DFT results

Task: estimate the transition-state theory on r²SCAN+rVV10 result for pentakis(dimethylamido)tantalum adsorbed on a full inhibitor layer of acetic acid (bound by AcOH → C2H3O2* + ½ H2; 5.2 per nm²), less one molecule per cell, on uncovered cubic TaN(100) in a distorted form (1.54 nm² cell, gas at 10 Pa) (remark: not checked against measurements; the ideal slab's distortion is peculiar to this cell; with estimated vibrations).
Answer: log10 of the equilibrium fractional coverage by the intact molecule at 250 °C, ignoring reactions -5.0

Q: What does transition-state theory on r²SCAN+rVV10 give for the reaction [C2H3O2]* + MoO2(acac)2 → acac* + [C2H3O2]MoO2(acac)* (MoO2(acac)2 = bis(acetylacetonato)dioxomolybdenum) at a full inhibitor layer of acetic acid (bound by AcOH → C2H3O2* + ½ H2; 7.4 per nm²) on clean (110) facet of W (1.48 nm² cell, gas at 10 Pa) (remark: not checked against measurements; a surface atom is drawn up, over an unknown barrier; from a constrained structure, not a true saddle; the final products' energy is unknown; with estimated vibrations)?
A: The base-10 logarithm of the per-site net rate in s⁻¹ at 150 °C, assuming no competing reactions is -78.3, the base-10 logarithm of the per-site net rate in s⁻¹ at 250 °C, assuming no competing reactions is -64.5 and the base-10 logarithm of the per-site net rate in s⁻¹ at 350 °C, assuming no competing reactions is -55.1.